r²SCAN+rVV10 run on CH2 adsorbed on TiN(111), with a full layer of NH in the places of the next N, coverage 1.08 per nm², intact (remark: an idealized termination; at best metastable, as a reacted form is lower in r2SCAN+rVV10) finished: shortest adsorbate–surface C–Ti distance = 2.13 Å, shortest adsorbate–surface C–N distance = 1.42 Å, largest change in C-H bond length on adsorption = 0.016 Å